MACE-MPA-0 (machine-learned potential) predicts that Fe2Ni6Pt (C2/m) has a V/N of 12 Å³ per atom.